Calculated properties

compound, system, method, remark, ionization energy averaged over both surfaces [eV], electron affinity averaged over both surfaces [eV], theoretical E_g (counting any surface states) [eV]
isolated slab with 6 metal-atom layers built from bulk P42/nmc ZrO2 in the (110) orientation, "reference cell for hkl: 3.6 × 3.6 × 5.2 Å, O → NH substitutions per face: 1 per 26 Å²", HSE06 on r2SCAN+rVV10 geometries, not checked against measurements; it may have no barrier to the lower form; sensitive to the arrangement of H; only metastable; the k-mesh can miss a band edge, 6.30, 2.54, 3.76